Formula, System, Method, Remark, Result
the first transition state in the aqueous cleavage of the Si-N bond of SiF3-NHSiH3 (a cluster model of silicon nitride) by HF2⁻, "2 further explicit waters, etchant at 1 mol/L, associative path; at this point: Si-F forms and H transfer", B3LYP-D4/C-PCM, -, Si-N distance (bond to the leaving group) 1.669 Å; magnitude of the imaginary frequency 56 cm-1; Si-F distance (forming bond) 2.729 Å; angle between the forming bond and the bond to the leaving group 79 degrees
non-crystalline In-Ga oxide of metal composition In:Ga = 1:2, "O atom (bonded to 1 In and 2 Ga; 2.83 Å from the defect) at an O vacancy (charge +2; the missing O was bonded to 2 In and 1 Ga; nearest metals Ga at 2.2 Å, In at 2.5 Å, Ga at 2.5 Å, In at 2.9 Å and In at 3.5 Å)", LAK on r2SCAN geometries, "such values missed their lab check; a learned potential made the glass; the sign means little, as η is near 1", quadrupole coupling C_Q of ¹⁷O -4.13 MHz
reaction TaCp(CO)4* → Ta(cyclo[CCHCHCHCH])(CO)4* + H* on N-terminated ε-TaN(10-11), -, harmonic transition-state theory on optB88-vdW//rev-vdW-DF2, "the same calculation in rev-vdW-DF2 missed its lab check on barriers; a lower path, on which other bonds change too, may exist", log10 of the forward rate constant in s⁻¹ (200 °C) 6.8; log10 of the forward rate constant in s⁻¹ (300 °C) 7.9; log10 of the forward rate constant in s⁻¹ (400 °C) 8.8; log10 of the reaction probability per collision from the gas (300 °C) 0.0
intermediate in the aqueous cleavage of the Hf-N bond of HfF3-NHHf(OH)3 (a cluster model of the oxidised surface of a nitride of Hf) by HF with H3O⁺, "3 further explicit waters, etchant at 1 mol/L, its parts already together, a path on which the metal first binds the new group; at this point: with the bond whole and a new group other than water on the metal", ωB97M-V/SMD//B3LYP-D4, -, Hf-N Wiberg bond order (bond to the leaving group) 0.42; intrinsic atomic orbital charge on the central Hf 1.89 e; intrinsic atomic orbital charge on the leaving N -0.98 e; Hf-O Wiberg bond order (new bond) 0.36
HCHO* dissociation to HCO* + H* on F/Rh(111) with 11.9 F atoms/nm², cell cross-section 1.01 nm^2, optB88-vdW//rev-vdW-DF2, "the same calculation in rev-vdW-DF2 missed its lab check on clean surfaces' barriers; the barrier may be too high, as the path starts above the reactants' lowest state; any barrier to entering the layer is left out; only an estimate, as no saddle converged", energy of the transition state relative to the gas-phase reactant 0.22 eV
non-crystalline In-Zn oxide of metal composition In:Zn = 1:3, "O atom (of a hydroxyl; neighbours In at 2.10 Å (which has 6 O), In at 2.20 Å (5 O), In at 2.32 Å (6 O); H at 0.973 Å; 0.97 Å from the defect) at interstitial H (charge +1; as a hydroxyl; nearest metals Zn at 2.3 Å, In at 2.5 Å, In at 2.5 Å, In at 2.7 Å and In at 2.8 Å), 1 eV line broadening, absolute energy scale set by the measured peak of ZnO", r2SCAN with half a core hole, not checked against measurements; a learned potential made the glass, peak cross-section of the O K-edge absorption (1st of 2 peaks) 1.02 Mb; peak cross-section of the O K-edge absorption (2nd of 2 peaks) 1.37 Mb
"a-InGaZnO4 (low density, 5.53 g/cc)", hydroxyl's O at interstitial H (charge +1), LAK with a full core hole on r2SCAN geometries, such values missed their lab check; a learned potential made the glass; some sites aren't minima in HSE06; some sites include a lasting rearrangement of the glass, "onset of the O K-edge absorption (where the cross-section reaches 0.25 Mb, with 1 eV broadening, calibrated to ZnO's measured peak, mean over 37 sites) 533.36 eV; onset of the O K-edge absorption (where the cross-section reaches 0.25 Mb, with 1 eV broadening, calibrated to ZnO's measured peak, lowest of 37 sites) 532.28 eV; onset of the O K-edge absorption (where the cross-section reaches 0.25 Mb, with 1 eV broadening, calibrated to ZnO's measured peak, highest of 37 sites) 534.45 eV; scatter (1σ) of the onset of the O K-edge absorption (over 37 sites) 0.57 eV; onset of the O K-edge absorption (where the cross-section reaches 0.25 Mb, with 1 eV broadening, calibrated to ZnO's measured peak, mean over the 7 sites where it's bonded to 1 Ga and 2 Zn) 533.96 eV; onset of the O K-edge absorption (where the cross-section reaches 0.25 Mb, with 1 eV broadening, calibrated to ZnO's measured peak, mean over the 6 sites where it's bonded to 2 In) 532.99 eV"
amorphous SiO2 with 4.1 OH per nm², "band of the symmetric C-H stretch of CH3 bonded to C (2 modes per cell) at the reacting site before the step O-H* + (O)2Hf(NEtMe)2* → (O)3Hf(NEtMe)* + HNEtMe (earlier: Hf(NEtMe)4 binds at O-H and loses NEtMe as HNEtMe, then the grafted group loses NEtMe as HNEtMe to another O-H), 1.5 nm² cell", rev-vdW-DF2, "such values missed their lab check in r2SCAN+rVV10; one small patch, and a learned potential made the glass", harmonic wavenumber (intensity-weighted mean) 2926 cm-1